Calculated properties

We ran HSE06 + Boltzmann transport with a constant mean free path on intermetallic MoPt₂ (Immm) (structure optimized with r2SCAN, axes chosen so that c > b > a) (remark: the same calculation in r2SCAN missed its lab check; the lattice has imaginary phonons at 295 K in one or more functionals; so anisotropic that a polycrystal's value can lie far from the mean) and found that its apparent carrier density from the size of the mean Hall coefficient at 295 K is 6.66 ×10²² cm⁻³ and its Hall mobility at 295 K per nm of mean free path is 1.09 cm²/(V s). When an O atom (bonded to 2 In and 1 Ga; 3.13 Å from the defect) at an O vacancy holding one H (charge -1; as H on metal; the missing O was bonded to 2 In and 1 Ga; nearest metals Ga at 1.5 Å, In at 1.8 Å, In at 2.3 Å, Zn at 3.1 Å and Zn at 3.2 Å) in melt-quenched amorphous InGaZnO₄ (quench rate 3 K/ps) is calculated with HSE06 on r2SCAN geometries (remark: such values missed their lab check; a learned potential made the glass; it may ionize in a larger cell; metals trap two of the electrons, and in HSE06 such forms are almost never as stable as charge +1), the quadrupole coupling C_Q of ¹⁷O is 4.89 MHz.